First-principles data

Formula & Method & Activation barrier from reactants adsorbed at infinite separation [eV] \\
\hline
surface reaction CHCHCCH* + O* ⟶ CHCCHC* + OH* on the Rh(100) slab & RPBE//rev-vdW-DF2 & 1.20 \\